DFT results

## Fe6BGe2 (P-62m)
hybrid DFT (HSE06) results
computed band gap: 0.00 eV